{"formula": "chalcopyrite CuGaSe2", "sg": "I-42d", "case": "+2.25% biaxial strain in the (110) plane, other dimensions held", "xc": "PET-OMat-S+D3(BJ) (machine-learned potential)", "minimum optical phonon frequency ω_min at the Γ point (imaginary modes negative) [cm-1]": 58.70}
{"formula": "CsYMgSe3", "sg": "Cmcm", "xc": "r2SCAN", "static dielectric constant": 10.5}